Calculated properties

At the r2SCAN level, tetragonal OPYZn (P4/nmm, No. 129) shows a ΔH_f of -2.05 eV/atom. According to r2SCAN, hexagonal Ca3Ge2In3Zn (P-62m, No. 189) has a ΔH_f of -0.56 eV/atom. According to r2SCAN, hexagonal Ga3Ge2IrY3 (P-62m, No. 189) has a ΔH_f of -0.90 eV/atom. At the r2SCAN level, orthorhombic Au4BiSb (Amm2, No. 38) shows a ΔH_f of 0.07 eV/atom. According to r2SCAN, Zr6In2N (Fm-3m) has a ΔH_f of -0.64 eV/atom. At the r2SCAN level, tetragonal Ca2Ga4IrPd3 (P-4m2, No. 115) shows a ΔH_f of -0.74 eV/atom. According to r2SCAN, CeNbO4I (C2/m) has a ΔH_f of -2.82 eV/atom. At the r2SCAN level, monoclinic B2LuNi2 (C2/c, No. 15) shows a ΔH_f of -0.59 eV/atom.